Calculated properties

[r2SCAN meta-GGA] rubidium magnesium phosphide Rb4MgP2 (R-3m): unit-cell parameter a = 6.005 Å, c-axis lattice parameter = 27.70 Å, theoretical density = 2.466 g/cm³, mean distance to the closest neighbouring atom = 3.004 Å
[HSEsol] RuZn2Al6 (P-62m): theoretical VBM–CBM gap = 0.00 eV
[HSE06 hybrid DFT] intermetallic KRb3Sr4Bi4 (I4mm): unit-cell parameter a = 8.104 Å, c-axis lattice parameter = 17.46 Å, theoretical density = 4.292 g/cm³, mean distance to the closest neighbouring atom = 3.480 Å, smallest first-neighbour distance of strontium = 3.377 Å, maximum first-shell bond length around strontium = 3.399 Å
[r2SCAN meta-GGA] vanadium molybdenum arsenide VMoAs2 (P-3m1): phonon contribution to the basal-plane electrical resistivity at 300 K = 45.30 μΩ cm, c-axis ρe-ph at 300 K = 25.17 μΩ cm, electron-phonon coupling strength λ = 0.346, electronic MFP λe (T = 300 K) = 4.579 nm